First-principles data

| crystal | functional | remark | log10 of an upper bound on the rate constant in s⁻¹ (300 °C, in 100 Pa of N2) |
|---|---|---|---|
| the gas-phase reaction OCHNCO → NCHO + CO | a collision-limit estimate on CCSD(T)//PBE0-D3(BJ) with Lindemann falloff | not checked against measurements; the products need a change of spin | -15.3 |